Calculated properties

At the BEEF-vdW level, a CsCrVCl6(11-20) slab in P312, #149 (12.4 Å thick film) shows an ionization energy of 5.33 eV. At the SCAN level, a Li4SrAs2(11-20) slab in R-3m, #166 (4.4 Å thick film) shows an ionization energy of 3.07 eV. At the r²SCAN+rVV10 level, a Sr2VN3(001) slab in C2/c, #15 (6.1 Å thick film) shows an ionization energy of 3.84 eV. At the rev-vdW-DF2 level, a Sn2Ge3SeTe4(11-20) slab in R3m, #160 (8.5 Å thick film) shows an ionization energy of 4.85 eV. According to r²SCAN+SOC, an InSn2Te3(11-20) slab in P-3m1, #164 (8.8 Å thick film) has an ionization energy of 4.53 eV. At the HISS level, a sheet of Sb3AsS6 (remark: doubtful) shows an ionization energy of 6.00 eV. According to DFT (r2SCAN), an InGa3P3Sb(11-20) slab in P3m1, #156 (6.0 Å thick film) has an ionization energy of 5.38 eV. According to HSE12, the (101) surface of TlAlPo2 in I4/mcm (10.7 Å film) has an ionization energy of 4.94 eV.